Task: estimate the r²SCAN+U result for Pa4CoHo2O14 [No. 12].
Answer: bulk modulus B_0 211 GPa

Task: estimate the DFT-PBE result for TaNbBN [Cmcm].
Answer: D_calc 11.19 g/cm3, energy of cohesion 7.60 eV atom⁻¹ and density of states at the Fermi level 0.28 per eV per atom

Task: estimate the DFT-r2SCAN result for Bi3Na3O8 [No. 12].
Answer: magnetic moment per atom 0.0 μB per atom

Task: estimate the r²SCAN+U result for CoSi2O5 [No. 4].
Answer: V/N 14 Å^3/atom

Q: What does DFT-r2SCAN give for AgRb3O2 [No. 72]?
A: The D_calc is 4.59 g/cm3, the signed distance to the hull of all other phases (positive above) is 53 meV/atom and the energy of cohesion is 2.76 eV atom⁻¹.

Q: What does r²SCAN+U give for AcCoO3 [Pm-3m]?
A: The magnetic moment per atom is 0.4 μB per atom.

Task: estimate the DFT-r2SCAN result for Ta4VN5 [P63/mmc].
Answer: magnetic moment per atom 0.0 μB per atom

Q: What does DFT-PBE give for SnPt5 [No. 65]?
A: The V/N is 16 Å^3/atom.